Computed values

AMSET without the carriers' screening of phonons (r²SCAN's bands fitted to HSE06's, with spin-orbit coupling) predicts that triclinic Ag₃As₁₂Ge₃KSi₃Sn₄ (P1) has a relative contribution of polar optical phonons to hole scattering in the pure crystal at 300 K of 87 %, a ratio of the maximum p-type power factor along the best axis to the worst-axis power factor at the same carrier concentration (AMSET, 300 K) of 3.8, a maximum p-type power factor along the best axis at 300 K from AMSET of 34.5 μW/(cm K²), an AMSET electrical conductivity at 300 K for a hole concentration of 10¹⁹ cm⁻³ of 99 S/cm and a μh (p = 10¹⁹ cm⁻³, 300 K, AMSET) of 62 cm2/V·s.
r²SCAN+rVV10 gives trigonal Al₂BiMgSbTe (P3m1) a V/N of 31 Å³/atom.
r²SCAN+DMFT at 600 K with a fixed double counting, paramagnetic, with an assumed rate for phonons gives orthorhombic CoSnY (Pnma) (double counting: fixed, bands: r2scan, kelvin: 600) (remark: with mostly assumed scattering) a DMFT-calculated specific electrical resistance at 600 K of 137 micro-ohm cm.
r²SCAN+rVV10 gives the (112) facet of tetragonal InSn (P4/mmm) an electron work function of 4.1 eV.
DFT (r2SCAN) predicts that cubic Mo₃Ta (Fm3̄m) has a magnetization M of 0.0 μ_B/atom.
G₀W₀@r²SCAN gives tetragonal O₃Zr₂ (P4̄m2) (start: r²SCAN) an excited-electron lifetime at 2 eV from one-shot GW of 5.8 fs, a G0W0 electron inelastic scattering length at 2 eV of 1.3 nm, a G0W0 hole lifetime at 2 eV of 1.4 fs, an inelastic scattering length of holes at 2 eV in the G0W0 approximation of 0.8 nm and a G0W0 electron inelastic scattering length at 5 eV of 0.3 nm.
DFT (r2SCAN) predicts that SrGa2O4 (C2) has a Fröhlich coupling constant for electrons of 2.53, a large electron polaron binding energy of 118.1 meV, an electron large-polaron effective mass of 0.611 m₀, a Fröhlich polaron coupling constant αh of valence-band holes of 5.50, a large-polaron binding energy Ep (holes) of 278.3 meV and an average energy of the polar LO modes of 45 meV.
DFT (r2SCAN) predicts that hexagonal Ga₂In₇Ni₉ (P6/mmm) has a shear modulus G of 57 GPa and a Young's modulus E of 147 GPa.
r²SCAN+rVV10 gives orthorhombic Cd₂ISb (Pna2₁) a V/N of 37 Å³/atom.
r²SCAN+rVV10 gives the (010) surface of Na2MgSiS4 (Pc) an IP of 5.8 eV.
Boltzmann equation in r²SCAN gives orthorhombic B₂Cu₂Pt₄S₁₀Si (Pmna) an off-diagonal share of the lattice thermal conductivity at 300 K from r2SCAN Boltzmann transport of 2.63 %, a mean relative phonon linewidth at 300 K (r2SCAN) of 0.8 % and a r2SCAN BTE lattice thermal conductivity at 300 K, averaged over x, y and z of 13.21 W m-1 K-1.
vdW-DF-cx predicts that 3R-Ta2CS2 (R-3m) has a magnetization M of 0.0 μ_B/atom.
hybrid DFT (HSE06) gives CoOs2P6 (P-1) a computed min. direct gap of 1.45 eV.
Boltzmann equation in PET-MAD, on a structure that the potential relaxed and DFT didn't gives Cs2Cd5Sb4 (Cmcm) (temperature: 300) (remark: without scattering by electrons) a directionally averaged lattice contribution to the thermal conductivity at 300 K (MLFF + BTE) of 0.56 W m-1 K-1 and a κL,avg (300 K, isotopically pure, BTE, MLIP) of 0.56 W m-1 K-1.
r²SCAN+rVV10 predicts that orthorhombic Cu₂InS₄Sb (Cmc2₁) has a calculated density of 4.78 g/cm³, an energy above the convex hull of competing phases of 35 meV atom⁻¹ and a cohesive energy Ec of 3.70 eV per atom.
DFT (PBEsol) predicts that the (101̄) facet of monoclinic NbP₂ (C2/m) has a γ_surf of 1.4 J m⁻².